GGA-PBE predicts that Al3NPAs (P3m1) has a volume of 18 Å³/atom.

GGA-PBEsol gives a freestanding sheet of TiSTe (biaxially strained in plane by +2%) a mean distance to the nearest neighbour of 2.522 Å, a height between the outermost atoms of 3.051 Å, a shortest distance from Te to its first shell of neighbours of 2.791 Å and a longest distance from Te to its first shell of neighbours of 2.791 Å.

MACE-MPA-0 (machine-learned potential) predicts that GaBAsSb (P3m1) has a lowest optical phonon at the zone centre (negative if imaginary) of 48.04 cm⁻¹.

HSE06@PBE gives Ge4SSe3 (Pm) ([100] axis strained uniaxially by +1.2%) a theoretical smallest direct gap of 1.737 eV.

HSE gives Hg2ZnTe3 (C2) (+0.5% uniaxial strain along [100]) a theoretical smallest direct gap of 1.462 eV.

GGA-PBEsol predicts that Pb3ZrTi2O9 (Pmm2) (-1% (001) biaxial strain) has an energy relative to the unstrained cell of 1.278 meV/atom and a mean in-plane stress, positive in tension of -1.418 GPa.

GGA-PBE predicts that BiAlO3 (R32) (remark: doubtful: it includes the strain energy of another functional's geometry) has a formation energy of -1.8 eV/atom.

rev-vdW-DF2 predicts that Pd3P2S8 (P-3m1) has an electron effective mass of 1.00 m_e.